Formula & System & Functional & Remark & Result \\
\hline
BAs (F-43m) with Zn on 1.56% of the B sites (5.7×10²⁰ cm⁻³) & periodic array of neutral dopants, at the undoped r2SCAN lattice, no spin-orbit coupling & LAK on r2SCAN geometries & not checked against measurements; the mass is rough, as the band is strongly mixed & band velocity relative to the undoped band's (corrected for the array's band folding, at the Fermi surface) 0.88 \\
Zn-site-doped ZnO (P63mc, [Bi]/([Bi]+[Zn]) = 2.78%, N_Bi = 1.2×10²¹ cm⁻³) & periodic dopants in the neutral charge state, lattice vectors of the r2SCAN-relaxed undoped host, spin-orbit effects omitted & LAK on r2SCAN geometries & not checked against measurements & band velocity relative to the undoped band's (corrected for the array's band folding, at the Fermi surface) 0.91; spectral weight kept by the unfolded band (at the Fermi surface) 83 %; share of the band on Bi (at the Fermi surface) 4.1 %; share of the band on the replaced atom before doping (at the Fermi surface) 1.2 % \\